Calculated properties

Compound & Symmetry & Functional & Result \\
\hline
ZrPdO$_{3}$ & P$\bar{1}$, No. 2 & DFT-r2SCAN & crystal density 5.98 g cm⁻³; E$_{compound}$ − E$_{competing}$ phases 218 meV/atom; E$_{coh}$ 5.92 eV atom⁻¹ \\
ScCaCF & P4/mmm, No. 123 & DFT-r2SCAN & crystal density 3.47 g cm⁻³; E$_{coh}$ 5.36 eV atom⁻¹; electronic DOS g(E$_{F}$) 0.109 per eV per atom \\
ZrCuO$_{3}$ & P$\bar{1}$, No. 2 & DFT-r2SCAN & crystal density 6.00 g cm⁻³; E$_{compound}$ − E$_{competing}$ phases 37 meV/atom; E$_{coh}$ 6.14 eV atom⁻¹ \\
Ag₅SbPON & P1̄ & r2SCAN+rVV10 & crystal density 7.57 g cm⁻³; E$_{compound}$ − E$_{competing}$ phases 70 meV/atom; E$_{coh}$ 3.69 eV atom⁻¹; electronic DOS g(E$_{F}$) 0.19 per eV per atom \\